Calculated properties

[DFT (r2SCAN)] orthorhombic Ca3 Ge2 Rh2 (Pbcm, No. 57): 3d-projected local density of states at the Fermi level per eV per calcium atom = 0.16, 4d-projected local density of states at the Fermi level per eV per rhodium atom = 0.39, 4s-projected local density of states at the Fermi level per eV per germanium atom = 0.014, 4p-projected local density of states at the Fermi level per eV per germanium atom = 0.45
[DFT (r2SCAN)] Ca2AgZn3Al4 (P-4m2): 3d-projected local density of states at the Fermi level per eV per calcium atom = 0.38, 4d-projected local density of states at the Fermi level per eV per silver atom = 0.074, 3d-projected local density of states at the Fermi level per eV per zinc atom = 0.012, 3p-projected local density of states at the Fermi level per eV per aluminum atom = 0.49
[DFT (r2SCAN)] tetragonal F1 Pb3 Sr5 (I4/mcm, No. 140): 4d-projected local density of states at the Fermi level per eV per strontium atom = 0.31, 6s-projected local density of states at the Fermi level per eV per lead atom = 0.003, 6p-projected local density of states at the Fermi level per eV per lead atom = 0.79, 2p-projected local density of states at the Fermi level per eV per fluorine atom = 0.007
[DFT (r2SCAN)] tetragonal Pd4 Pt1 Sb2 (P4/mmm, No. 123): 4d-projected local density of states at the Fermi level per eV per palladium atom = 0.40, 5d-projected local density of states at the Fermi level per eV per platinum atom = 0.47, 5s-projected local density of states at the Fermi level per eV per antimony atom = 0.089, 5p-projected local density of states at the Fermi level per eV per antimony atom = 0.61
[DFT (r2SCAN)] hexagonal Ga3 Ge2 In3 Pt1 (P6̄2m, No. 189): 5d-projected local density of states at the Fermi level per eV per platinum atom = 0.22, 5s-projected local density of states at the Fermi level per eV per indium atom = 0.15, 5p-projected local density of states at the Fermi level per eV per indium atom = 0.21, 4s-projected local density of states at the Fermi level per eV per gallium atom = 0.19, 4p-projected local density of states at the Fermi level per eV per gallium atom = 0.21, 4s-projected local density of states at the Fermi level per eV per germanium atom = 0.093
[DFT (r2SCAN)] monoclinic N1 S2 Zr8 (C2/m, No. 12): 4d-projected local density of states at the Fermi level per eV per zirconium atom = 0.99, 2p-projected local density of states at the Fermi level per eV per nitrogen atom = 0.077, 3p-projected local density of states at the Fermi level per eV per sulfur atom = 0.15
[DFT (r2SCAN)] rhombohedral Al4 Co2 Ni1 (R3̄m, No. 166): 3d-projected local density of states at the Fermi level per eV per cobalt atom = 0.68, 3d-projected local density of states at the Fermi level per eV per nickel atom = 0.27, 3p-projected local density of states at the Fermi level per eV per aluminum atom = 0.19
[DFT (r2SCAN)] orthorhombic Ge3 Ir2 Sr3 (Cmcm, No. 63): 4d-projected local density of states at the Fermi level per eV per strontium atom = 0.33, 5d-projected local density of states at the Fermi level per eV per iridium atom = 0.53, 4s-projected local density of states at the Fermi level per eV per germanium atom = 0.029, 4p-projected local density of states at the Fermi level per eV per germanium atom = 0.49